| crystal | space group | case | method | near-Fermi-level density of states (DOS, window half-width ≈ 0.2 eV) [states/eV per atom] |
|---|---|---|---|---|
| RhV₅Si₂ | P4̄m2 | in the unit cell of V₅RhGa₂ | HISS | 0.517 |